Simulation summary

- TiNi₃Al₅ in Imm2: DFT (PBEsol) cell volume per atom 15.1 Å^3/atom